DFT results

| crystal | symmetry | case | functional | remark | result |
|---|---|---|---|---|---|
| bare tetragonal SrTiO3(001), TiO2-ended | - | ordered monolayer of the alcohol C12H26O (R-OH → RO* + H*, R = dodecyl, H* on a surface anion), 4.95 × 10¹⁴ molecules/cm², 3 per cell | r2SCAN+rVV10 on rev-vdW-DF2 geometries | not checked against measurements; protons moved, so the layer isn't quite the equation's product | monolayer formation energy per molecule from the uncoated substrate and the vapor (negative values favorable) -2.41 eV |
| rutile SnO2 | P42/mnm | Zn on Sn's site next to a vacancy of O, charge +1, spin 1/2, about Cs symmetry, nucleus: Sn with 6 O at 2.06 to 2.08 Å, 4.82 Å from the atom with the most spin, mean of 2 alike | HSE | the isotropic part lacks core polarization | isotropic ¹¹⁹Sn hyperfine coupling constant A_iso 11.9 MHz; anisotropic part (A∥ − a)/2 of the ¹¹⁹Sn hyperfine interaction -0.80 MHz |
| non-crystalline SiO2 carrying 4.1 OH per nm² of surface | - | W atom (in Cl4W; bonded to 4 Cl, and to 2 O of the surface) of the adsorbed product of the step O-H* + O-WCl5* → (O)2WCl4* + HCl (earlier: WCl6 binds at O-H and loses Cl as HCl), coverage 0.69 × 10¹⁴ cm⁻² | HSE06 ΔSCF on r2SCAN+rVV10 geometries | its lab check passed, but had no case like this; one small patch, and a learned potential made the glass; the surface is metastable, as it has a lower form; its calibration, in a metal, may not carry over; the product may have lower forms; less sure, as electrons probably drifted into a level that the hole pulls down; functionals disagree widely; less sure for a transition metal in a compound | W 4f7/2 binding energy (referenced to the vacuum level of the adsorbate-free surface, calibrated to one measured line) 42.85 eV |
| GaN:Mg (rock salt, 18.8 cation% Mg, 6.25% of N sites vacant for charge compensation) | - | no applied stress, one SQS realization with cell contents Ga39Mg9N45 | HSE06 on r2SCAN+rVV10 geometries | the same calculation in r2SCAN+rVV10 missed its lab check | energy relative to the wurtzite phase 500.9 meV per formula unit |
| amorphous oxide of In and Zn in the atomic ratio 1:1 | - | O atom (bonded to 2 In and 2 Zn; 3.29 Å from the defect) at interstitial H (charge -1; as H on metal; nearest metals Zn at 1.6 Å, Zn at 1.7 Å, In at 3.3 Å, Zn at 3.5 Å and In at 3.6 Å) | LAK on r2SCAN geometries | such values missed their lab check; a learned potential made the glass; usually not the lowest form at this charge | ¹⁷O C_Q 2.72 MHz |
| hexagonal La2O3 | #164 | Mn_La, charge +1, spin 3/2, about Cs symmetry, nucleus: Mn with 4 O at 1.76 to 1.83 Å, part of the defect and with the most spin | r2SCAN on HSE06 geometries | not checked against measurements; this charge is never the stable one | ⁵⁵Mn quadrupole coupling constant C_Q 69.7 MHz |
| the gas-phase ligand exchange MoH3Cl + SiH4 → MoH4 + SiH3Cl | - | - | PW6B95-D3(BJ)//ωB97X-D3(BJ) | not checked against measurements; the saddle lies below the separated products | Δ‡H at 298 K (triplet PES, referenced to separated reactants) 60.9 kJ/mol |
| tetragonal-phase (P4mm) PbTiO3 (001) capacitor with a SrO-ended SrRuO3(001) lower electrode and a Pd(001) upper electrode, shorted | - | 17 cation planes thick, ending in TiO2, cubic perovskite SrRuO3 and fcc Pd strained to fit the film, abrupt single-domain model, polarized toward the top interface | PBEsol on r2SCAN+rVV10 geometries | the same calculation in HSE06 missed its lab check; sensitive to spin; a band edge is near the Fermi level in r2SCAN+rVV10, so carriers may spill into the film | n-type SBH (polarization away from the interface) 1.11 eV; n-type Schottky barrier with polarisation pointing towards the interface -0.06 eV; E_F − E_V at the interface that the polarisation points away from 0.46 eV; p-type Schottky barrier with polarisation pointing towards the interface 1.63 eV |
| Pt(111) (clean) | - | band of the Mo-Cl stretch of Cl bonded to Mo (one mode per cell) at the reacting site after the step MoO2Cl2 → MoO2Cl* + Cl*, lateral cell size 1.1 nm² | GGA-PBEsol | not checked against measurements; the product may have lower forms | IR intensity per cell with the field normal to the surface 20 km/mol |
| rhombohedral BaTiO3 | #160 | Co_Ba | DD-RSH-CAM | a further charge may be stable; this method missed its lab check | maximum stable charge state 3 e; lowest stable charge state -1 e |
| gas-phase dissociative ionization e⁻ + P(NH2)(NHtBu)2 → P(NHtBu)2 + NH2⁺ + 2 e⁻ | - | - | B2GP-PLYP-D3(BJ)//ωB97X-D3(BJ) | not checked against measurements | thermodynamic energy threshold E_thr at 0 K 14.43 eV |
| VSi2 | #180 | isolated [0001] nanowire with a diameter of 0.82 nm, made, periodic V9Si18 cell of 27 atoms, current parallel to the wire, at 300 K | PBEsol on rescaled r2SCAN geometries | not checked against measurements; another spin state competes | G_ball 1.79 G₀; Sharvin conductance per unit cross section G_Sh/A 0.260 ×10¹⁵ S/m²; Sharvin conductance per unit area relative to the bulk value 0.595; conductivity normalised by its bulk value at the same constant τ 0.226; ratio of majority-spin to total ballistic conductance 53 % |